First-principles data

Formula, Space group, Method, Result
rhombohedral Al₄NP₃, R3m, optB88-vdW, polycrystalline shear modulus in the Voigt-Reuss-Hill approximation 47.65 GPa; isotropic Young's modulus in the Voigt–Reuss–Hill (VRH) scheme 122.2 GPa; second-order elastic constant C11 152.2 GPa; second-order elastic constant C12 67.44 GPa; second-order elastic constant C13 48.58 GPa
BaSrTe2, R3m, MACE-MPA-0 (machine-learned potential), second-order elastic constant C44 19.97 GPa; ν_VRH 0.246; longitudinal sound velocity vl (polycrystalline) 3.392 km s⁻¹; isotropic aggregate VS 1.968 km s⁻¹; Debye temperature ΘD from the average sound velocity 188.0 K